non-crystalline InGaZnO₄ formed by cooling at 3 kelvin per picosecond, O atom (bonded to 1 In and 2 Ga; 3.52 Å from the defect) at interstitial H (charge +1; as a hydroxyl; nearest metals Ga at 2.3 Å, In at 2.5 Å, In at 2.8 Å, In at 3.1 Å and Zn at 3.2 Å) by LAK on r2SCAN geometries (remark: such values missed their lab check; a learned potential made the glass) → quadrupole coupling C_Q of ¹⁷O 4.59 MHz